DFT results

Q: What does B2GP-PLYP-D3(BJ)//ωB97X-D3(BJ) give for the gas-phase dissociative electron attachment e⁻ + MePO3H2 → CH3P(O)OH⁻ + OH (parent molecule: methylphosphonic acid) (remark: not checked against measurements)?
A: The thermochemical onset at 0 K is 3.29 eV.

Q: What does PBE0-D3(BJ)//ωB97X-D3(BJ) give for the gas-phase dissociative ionization e⁻ + SiH2(OEt) → SiH2⁺ + OEt + 2 e⁻ (remark: not checked against measurements; a structure keeps a stray imaginary mode)?
A: The thermochemical onset at 0 K is 12.64 eV.

Q: What does ωB97M-V//ωB97X-D3(BJ) give for the dipolar dissociation (DD) channel e⁻ + WO(OH) → O⁻ + [W(OH)]⁺ + e⁻ (gas phase) (remark: not checked against measurements)?
A: The thermochemical onset at 0 K is 13.46 eV.

Task: estimate the CCSD(T)//ωB97X-D3(BJ) result for the gas-phase dissociative electron attachment e⁻ + GaMe(OSiH3) → GaMe + SiH3O⁻ (remark: not checked against measurements).
Answer: thermochemical onset at 0 K -0.06 eV

Task: estimate the r2SCAN-D4//ωB97X-D3(BJ) result for the gas-phase ion-pair formation e⁻ + EtOH → CH2OH⁺ + CH3⁻ + e⁻ (parent molecule: ethanol) (remark: not checked against measurements).
Answer: thermochemical onset at 0 K 11.19 eV

Task: estimate the B2GP-PLYP-D3(BJ)//ωB97X-D3(BJ) result for the gas-phase dissociative ionization e⁻ + Ir(dmae) → Ir + dmae⁺ (rearranged) + 2 e⁻ (dmae: 2-dimethylaminoethoxo) (remark: not checked against measurements).
Answer: thermochemical onset at 0 K 8.37 eV

Q: What does B2GP-PLYP-D3(BJ)//ωB97X-D3(BJ) give for the gas-phase dissociative ionization e⁻ + Zn(OH)(hfac) → Zn(OH) + hfac⁺ (rearranged) + 2 e⁻ (hfac: hexafluoroacetylacetonato) (remark: not checked against measurements)?
A: The thermochemical onset at 0 K is 14.41 eV.

Q: What does ωB97M-V//ωB97X-D3(BJ) give for O₂CH⁻ formation from Mo(O₂CH)₃ by gas-phase DEA with loss of neutral Mo(O₂CH)₂ (remark: not checked against measurements)?
A: The thermochemical onset at 0 K is 0.73 eV.

Q: What does r2SCAN-D4//ωB97X-D3(BJ) give for the gas-phase dissociative electron attachment e⁻ + TaCl4(NMe2) → TaCl4⁻ + NMe2 (remark: not checked against measurements; a ground state's spin is unsure)?
A: The thermochemical onset at 0 K is 1.44 eV.

Task: estimate the B2GP-PLYP-D3(BJ)//ωB97X-D3(BJ) result for the gas-phase dissociative electron attachment e⁻ + Zn(SMe)2 → Zn(SMe)⁻ + SMe (remark: not checked against measurements).
Answer: thermochemical onset at 0 K 1.62 eV

Task: estimate the CCSD(T)//ωB97X-D3(BJ) result for the gas-phase dissociative ionization e⁻ + B(allyl)Cl2 → B(allyl)Cl⁺ + Cl + 2 e⁻ (remark: not checked against measurements).
Answer: thermochemical onset at 0 K 11.83 eV

Q: What does CCSD(T)//ωB97X-D3(BJ) give for the gas-phase ion-pair formation e⁻ + SbH2(vinyl) → SbH2⁻ + C2H3⁺ + e⁻ (remark: not checked against measurements)?
A: The thermochemical onset at 0 K is 10.00 eV.